DFT results

* ungemachite (K3Na8Fe(NO3)2(SO4)6·6H2O): r2SCAN+U+rVV10 mean O Bader volume 16.9 Å3